## hexagonal lanthanum oxide, substitutional Hf on the La site neighboring substitutional Zr on the La site, charge +1, spin 1/2, about Cs symmetry, nucleus: Zr with 5 O at 2.05 to 2.16 Å, part of the defect and with the most spin
PBEsol on HSE06 geometries results
remark: this charge is never the stable one; the isotropic part lacks core polarization
axial ⁹¹Zr hyperfine coupling b (A∥ = a + 2b): -6.78 MHz

## hydroxylated rutile SnO2(110), with 4.7 terminal OH and 4.7 bridging OH per nm², reaction O-InMe(dmp)* + H2O → O-In(OH)(dmp)* + CH4 (co-reactant's ligand exchange; following O-H* + InMe2(dmp) → O-InMe(dmp)* + CH4; the grafted In is bonded to two OH of the surface; dmp = 3-dimethylaminopropyl), 1.29 nm² cell
r2SCAN+rVV10 results
remark: sensitive to the slab's thickness
Bader charge of the reacting In atom at the transition state: 1.66 e
Bader charge of the reacting C atom at the transition state: -0.43 e
Bader charge of the reacting O atom at the transition state: -1.21 e
Bader charge of the reacting H atom at the transition state: 0.45 e

## wurtzite gallium nitride in P63mc, no. 186, substitutional Sc on the Ga site neighboring the N self-interstitial, total magnetic moment 1 μB for q = +2 and 2 μB for q = +1
DD-r2SCAN + one-dimensional multiphonon theory with HSE06 coupling results
remark: the carrier changes its orbital on the way; from an extrapolated curve; such values missed their lab check badly, and real capture can be far faster
direct multiphonon capture cross-section at 300 K (hole capture at charge +1): 1.9e-17 cm²

## subsurface O interstitial in Ru(10-10), adsorbate density 14.4 O nm⁻² (10/cell), lowest-energy subsurface position of the weakest-bound atom for depths down to 2.15 Å, remaining adsorbates on the surface
rev-vdW-DF2 results
vibrational frequency of O in the fixed host (lowest of three modes): 575 cm⁻¹
vibrational frequency of O in the fixed host (middle of three modes): 590 cm⁻¹
vibrational frequency of O in the fixed host (highest of three modes): 678 cm⁻¹